DFT results

an O vacancy in amorphous In2O3
functional: HSE06 (relaxed in HSE06)
remark: a learned potential made the glass; not checked against measurements; some of HISS's saddles weren't converged
standard deviation over samples of the long-range migration barrier from the deepest site, charge +2: 0.17 eV

interstitial H in amorphous Ga2O3
functional: DD-PBE0
remark: a learned potential made the glass; the activation energy is too high, to judge by measurements
standard deviation over samples of the long-range migration barrier from the deepest site, charge +1: 0.19 eV

H_i in a-In-W-O (In:W = 14:1)
functional: DD-PBE0
remark: a learned potential made the glass; the activation energy is too high, to judge by measurements on In-Ga-Zn oxides
standard deviation over samples of the long-range migration barrier from the deepest site, charge +1: 0.17 eV

H_i in a-In-Mg-O (In:Mg = 5:1)
functional: HISS
remark: a learned potential made the glass; the activation energy is too high, to judge by measurements on In-Ga-Zn oxides
standard deviation over samples of the long-range migration barrier from the deepest site, charge +1: 0.17 eV

interstitial H in amorphous In-W oxide (In:W = 5:1)
functional: HSE06
remark: a learned potential made the glass; the activation energy is too high, to judge by measurements on In-Ga-Zn oxides
standard deviation over samples of the long-range migration barrier from the deepest site, charge +1: 0.23 eV

hydrogen interstitial (H_i) in a-In-Ga-Zn-O with In:Ga:Zn = 1:2:1
functional: HSE06 (relaxed in HSE06)
remark: a learned potential made the glass; the activation energy is too high, to judge by measurements
standard deviation over samples of the long-range migration barrier from the deepest site, charge +1: 0.18 eV

H_i in a-Sn-Zn-O (Sn:Zn = 1:2)
functional: HSE06
remark: a learned potential made the glass; the activation energy is too high, to judge by measurements on In-Ga-Zn oxides
standard deviation over samples of the long-range migration barrier from the deepest site, charge +1: 0.10 eV